When Rh(100): N₂H₄* → 2 NH₂* is calculated with harmonic transition-state theory on RPBE//rev-vdW-DF2, the log10 of the forward rate constant in s⁻¹ (200 °C) is 10.5, the log10 of the forward rate constant in s⁻¹ (300 °C) is 11.0, the log10 of the forward rate constant in s⁻¹ (400 °C) is 11.4, the log10 of the backward rate constant in s⁻¹ (300 °C, per site at unit coverages) is -5.1 and the log10 of the reaction probability per collision from the gas (300 °C) is -0.3.
When the reaction HfHCpCl2* → HfHCpCl* + Cl* on Hf/N-terminated HfN(100) is calculated with harmonic transition-state theory on optB88-vdW//rev-vdW-DF2 (remark: the same calculation in rev-vdW-DF2 missed its lab check on barriers), the log10 of the forward rate constant in s⁻¹ (200 °C) is 9.1, the log10 of the forward rate constant in s⁻¹ (300 °C) is 9.7, the log10 of the forward rate constant in s⁻¹ (400 °C) is 10.1 and the log10 of the backward rate constant in s⁻¹ (300 °C, per site at unit coverages) is 10.0.
We ran harmonic transition-state theory on r²SCAN+rVV10//rev-vdW-DF2 on the decomposition of adsorbed SiBr₃CH₃ to adsorbed SiBr₂CH₃ and adsorbed Br on the silicon-terminated (101̄1) face of hexagonal MoSi₂ (remark: the same calculation in rev-vdW-DF2 missed its lab check on barriers; the surface itself rearranges) and found that its log10 of the forward rate constant in s⁻¹ (200 °C) is 3.8, its log10 of the forward rate constant in s⁻¹ (300 °C) is 5.3, its log10 of the forward rate constant in s⁻¹ (400 °C) is 6.3, its log10 of the backward rate constant in s⁻¹ (300 °C, per site at unit coverages) is -3.5 and its log10 of the reaction probability per collision from the gas (300 °C) is -7.1.
When SiCl₂I₂(ads) → SiCl₂I(ads) + I(ads) on NiSi(010) (Ni/Si termination, b < a < c) is calculated with harmonic transition-state theory on rev-vdW-DF2 (remark: this method missed its lab check on barriers), the log10 of the forward rate constant in s⁻¹ (200 °C) is 10.8, the log10 of the forward rate constant in s⁻¹ (300 °C) is 11.1, the log10 of the forward rate constant in s⁻¹ (400 °C) is 11.4, the log10 of the backward rate constant in s⁻¹ (300 °C, per site at unit coverages) is -1.4 and the log10 of the reaction probability per collision from the gas (300 °C) is 0.0.
We ran harmonic transition-state theory on rev-vdW-DF2 on the reaction Ru(acac)3* → Ru(CH3C(O)CC(CH3)O)(acac)2* + H* on Al-terminated RuAl(100) precovered with 22.3 Ru per nm² (1.61 nm² cell, acac: acetylacetonate) (remark: this method missed its lab check on clean surfaces' barriers; the search may have missed a lower arrangement of the layer; may be too fast, as any rise to the separated fragments isn't counted) and found that its log10 of the forward rate constant in s⁻¹ (200 °C) is 4.1, its log10 of the forward rate constant in s⁻¹ (300 °C) is 5.7, its log10 of the forward rate constant in s⁻¹ (400 °C) is 6.9 and its log10 of the reaction probability per collision from the gas (300 °C) is 0.0.
We ran harmonic transition-state theory on RPBE//rev-vdW-DF2 on the reaction Ti(CH3)Cl3* → Ti(CH3)Cl2* + Cl* on Si-terminated C54-TiSi2(111) precovered with 5.9 I per nm² (1.36 nm² cell) (remark: an adsorbed state may be short-lived; the layer has a lower arrangement that the search missed; may be too fast, as any rise to the separated fragments isn't counted; the reactant is unbound in this method, so this means little) and found that its log10 of the forward rate constant in s⁻¹ (200 °C) is 4.9, its log10 of the forward rate constant in s⁻¹ (300 °C) is 6.1 and its log10 of the forward rate constant in s⁻¹ (400 °C) is 6.9.
When the reaction Al(CH3)3* → Al(CH3)2* + CH3* on Al/Ni-terminated NiAl(110) precovered with 3.0 (EtCp) per nm² (cell cross-section 1.64 nm^2) is calculated with harmonic transition-state theory on optB88-vdW//rev-vdW-DF2 (remark: the same calculation in rev-vdW-DF2 missed its lab check on clean surfaces' barriers; it may split as it lands; the saddle has no imaginary mode on a rigid slab; the layer rearranges into a higher form than its reference, and a lower one may exist), the log10 of the forward rate constant in s⁻¹ (200 °C) is 3.9, the log10 of the forward rate constant in s⁻¹ (300 °C) is 5.3 and the log10 of the forward rate constant in s⁻¹ (400 °C) is 6.3.
We ran harmonic transition-state theory on optB88-vdW//rev-vdW-DF2 on the reaction Ru(cymene)(tmm)* → Ru(cymene)* + tmm* on Ru(0001) precovered with 1.9 tmm per nm² (1.59 nm² cell, cymene: p-cymene, tmm: trimethylenemethane) (remark: the same calculation in rev-vdW-DF2 missed its lab check on clean surfaces' barriers; only an estimate, as no saddle converged; may be too fast, as any rise to the separated fragments isn't counted) and found that its log10 of the forward rate constant in s⁻¹ (200 °C) is -5.6, its log10 of the forward rate constant in s⁻¹ (300 °C) is -2.3, its log10 of the forward rate constant in s⁻¹ (400 °C) is 0.1 and its log10 of the reaction probability per collision from the gas (300 °C, if the layer doesn't block it) is -9.4.